Calculations on cubic PtNi3Ti4Ge4 (space group P-43m) with DFT-LDA yield a computed band gap of 0.33 eV.

Calculations on tetragonal AuNiTe (space group P4/nmm) with r2SCAN meta-GGA yield a computed band gap of 0.00 eV.

Calculations on orthorhombic In4AuNiCa2 (space group Amm2) with DFT-LDA yield a computed band gap of 0.00 eV.

Calculations on triclinic In2ZnMg2Se6 (space group P1) with HSE06 hybrid DFT yield a computed band gap of 1.93 eV.

With HSE06 hybrid DFT, we obtain for rhombohedral Mo4Zr (space group R-3m) a computed band gap of 0.00 eV.

With r2SCAN0, we obtain for orthorhombic ordered Mg0.5Cd0.25Zn0.25Te0.5Se0.5 (space group Pmm2) a computed band gap of 3.14 eV.

With MS-B86bl, we obtain for orthorhombic AlZn2Sr2 (space group Immm) a computed band gap of 0.00 eV.

With DFT-LDA, we obtain for In2SSe2 (space group Cm) (remark: doubtful: the gap is so narrow that the bands may be crossed or inverted) a computed band gap of 0.05 eV.